First-principles data

optB88-vdW predicts that TlAlPAs (Pmn2_1) has a calculated band gap of 0.0 eV.

HSE06@PBE gives the platinum palladium selenide PtPdSe4 (P2_1/c) (+0.8% [001] uniaxial strain) a calculated band gap of 0.7 eV.

GLLB-SC gives lithium beryllium silicate (C222_1) a calculated band gap of 9.5 eV.

HSE06+D3(BJ) predicts that the titanium tin oxide Ti2Sn3O10 (Cmmm) (strained +1.5% in shear between [001] and [010]) has a calculated band gap of 3.3 eV.

HSE06@PBE predicts that rhombohedral potassium niobate (-2.4% [11-20] uniaxial strain) has a calculated band gap of 3.8 eV.

Measurements on AlAs (F-43m) at ambient pressure find a band gap of 2.17 eV (298 K). HSE06@PBE predicts that aluminum arsenide (under 4 GPa) has a calculated band gap of 2.1 eV.

PBEsol predicts that the lanthanum yttrium aluminum oxide LaYAl2O6 (Imm2) (-4.5% [001] uniaxial strain) has a calculated band gap of 4.1 eV.

PBE predicts that zinc metasilicate (R32) has a calculated band gap of 3.1 eV.